[GGA-PBEsol] AuBr6Cs2Mn (100) (I4/mmm), slab thickness = 11.6 Å: net magnetic moment μ = 0.40 Bohr magnetons per atom